Formula	Symmetry	System	Functional	Remark	Result
NbRuNiAl	F-43m	-	PET-OMat-S (machine-learned potential)	-	volume 14.3 Å³/atom
monoclinic Sb3GaSe3STe2	No. 8	-	HSE06+D3(BJ)	doubtful: it includes the strain energy of another functional's geometry	energy of mixing from Sb3GaSe4Te2 and Sb3GaS4Te2 in the Cm structure -5.374 meV/atom
triclinic ordered YAl0.25Ga0.75O3	No. 2	-	DFT-LDA	doubtful: it includes the strain energy of another functional's geometry	energy of mixing from YGaO3 and YAlO3 in the Pnma structure 4.875 meV/atom
cubic ZrPtGe	No. 216	-	PET-OMat-S (machine-learned potential)	without LO-TO splitting	highest zone-center phonon frequency 201 cm-1
orthorhombic LaZnGa	No. 44	-	HSE06 hybrid DFT	-	formation energy -0.61 eV/atom
hexagonal LaCuAs	No. 187	-	DFT (PBEsol)	without LO-TO splitting	highest zone-center phonon frequency 240 cm-1
orthorhombic chlorine	No. 64	-	HSE06+D3	-	lowest optical phonon at the zone centre (negative if imaginary) 28.07 cm⁻¹
tetragonal BeCN2	No. 119	+2% [001] uniaxial strain	r2SCAN meta-GGA	doubtful	mean lattice thermal conductivity at 300 K 67.13 W/(m K); lattice thermal conductivity along the c axis at 300 K 62.72 W/(m K); mean lattice thermal conductivity at 300 K with a single isotope of each element 67.30 W/(m K)